DFT results

| formula | space group | case | functional | remark | result |
|---|---|---|---|---|---|
| Ga on Sn's site in free-standing monolayer SnSe (puckered) | - | - | rev-vdW-DF2 | such values missed their lab check | (-1/+1) level relative to the valence band maximum 0.35 eV; (-1/+1) level's depth below the conduction band minimum 0.66 eV; charge-state transition energy E(+1/-1) on the absolute vacuum scale -4.19 eV |
| SiC | No. 186 | C interstitial at a threading edge dislocation, 4H crystal, dislocation running along [0001], b = 1/3⟨11-20⟩, plane of glide (1-100), energetically preferred core of those found, line coverage of one defect per 10.1 Å | DFT-r2SCAN | - | relaxation volume in the bulk, charge state 0 13.3 Å^3 |
| an O vacancy with added H near the interface of orthorhombic Hf0.5Zr0.5O2(100) on amorphous Al2O3 | - | 0.7 Å into the amorphous Al2O3 from interface 1 | HISS | one site in one model; a metastable level in HSE06; the passivant doesn't stay bonded at the defect; its depth differs with its charge; the same calculation in HSE06 missed its lab check | ε(+3/+2) − E_VBM (orthorhombic Hf0.5Zr0.5O2) 4.86 eV |
| near-interfacial silicon vacancy in a SiO2/Si0.5Ge0.5 heterostructure ((001) orientation, Si0.5Ge0.5 strained in plane to match silicon) | - | 4.9 Å from interface 1 on the Si0.5Ge0.5 side, at a site with 2 Ge and 2 Si nearest neighbours | DFT-HSE06 | one site in one model | total spin magnetic moment (q = +1) 1 μB; shortest interatomic distance across the vacant site, Si-Ge, for charge state q = +1 2.91 Å; largest local magnetic moment by Hirshfeld analysis, on Si, charge state +1 0.47 μB |